DFT results

When an unsupported (100) film with a thickness of 1.1 nm, made of cubic molybdenum (Mo) (Im-3m, cubic) (thickness: 7 atomic layers, top-side adsorbate: ordered F at 10.1 atoms/nm², temperature: 300 K, transport direction: [011]) is calculated with r2SCAN (remark: not checked against measurements; its moments are unsure; a lower magnetic state may have been missed; for the clean film: magnetic here, unlike the bulk, perhaps spuriously; for the clean film: functionals differ widely on its moments), the ratio to the clean film's ballistic conductance (along the same crystal direction) is 0.903.

We ran PBEsol on rescaled r2SCAN geometries on a free-standing 0.84 nm thick (001) film of NiSi (Pnma) (12 atomic layers, both faces Si-terminated and cut 0.59 Å above the next Ni layer, with 5.9 F atoms/nm² adsorbed in an ordered layer on the top face, 300 K, current along [010]) (remark: not checked against measurements; for the clean film: a slightly lower magnetic state may exist) and found that its ratio to the clean film's ballistic conductance (along the same crystal direction) is 0.932.

When a free-standing 1.11 nm thick (111) film of Ir (Fm-3m) (5 atomic layers, with 7.8 O atoms/nm² adsorbed in an ordered layer on the top face, 300 K, current along [1-21]) is calculated with r2SCAN (remark: not checked against measurements; for the clean film: its moments are unsure), the ratio to the clean film's ballistic conductance (along the same crystal direction) is 0.877.